Q: What does HSE06 give for LaSnSe (I4/mmm, no. 139)?
A: The DOS near E$_F$ (about ±0.2 eV) is 0.376 states/eV per atom.

Q: What does r²SCAN give for the Sc$_3$Se$_2$S(001) surface (Immm, no. 71) (22.8 Å thin film)?
A: The DOS near E$_F$ (about ±0.2 eV) is 0.493 states/eV per atom.

Task: estimate the LDA result for the alpha-Co(0001) surface (P6$_3$/mmc, no. 194) (9.9 Å thin film).
Answer: DOS near E$_F$ (about ±0.2 eV) 0.962 states/eV per atom, spin polarization P close to the Fermi level -57.24 %, largest on-site spin moment 1.670 Bohr magnetons, E$_{MAE}$ (easy axis > 0) 0.075 meV per atom, magnetocrystalline anisotropy constant times film thickness, K·t (positive for an easy axis) 1.181 mJ/m² and orbital moment of the most magnetic element 0.067 Bohr magnetons

Task: estimate the r2SCAN+SOC result for the YPt$_2$In(010) surface (P2$_1$/m, no. 11) (6.5 Å thin film) (remark: doubtful).
Answer: DOS near E$_F$ (about ±0.2 eV) 0.492 states/eV per atom

Task: estimate the optB88-vdW result for Ag$_2$CuInSe$_4$ (I$\bar{4}$2m, no. 121).
Answer: DOS near E$_F$ (about ±0.2 eV) 0.560 states/eV per atom

Q: What does MVS give for the WRu$_2$(001) surface (I4$_1$/amd, no. 141) (5.9 Å thin film)?
A: The DOS near E$_F$ (about ±0.2 eV) is 1.166 states/eV per atom.

Task: estimate the HSE06 result for the YSc$_4$(110) surface (I4/mmm, no. 139) (7.0 Å thin film).
Answer: DOS near E$_F$ (about ±0.2 eV) 1.407 states/eV per atom

Task: estimate the r2SCAN+SOC result for the Ta$_3$Nb$_8$(001) surface (C2/m, no. 12) (6.2 Å thin film).
Answer: DOS near E$_F$ (about ±0.2 eV) 1.045 states/eV per atom